MnCo2Ge (Fm-3m), -3% biaxial strain in the (001) plane; r2SCAN meta-GGA; magnetic moment 1.25 μB per atom; vs observed: unstrained MnCo2Ge (Fm-3m): saturation moment per atom = 1.27 μB (low temperature compared to Tc, SQUID magnetometry)
NbCo2Zn (Fm-3m), ε_biax = +2.4% in the (001) plane; DFT (PBEsol); magnetic moment 0.19 μB per atom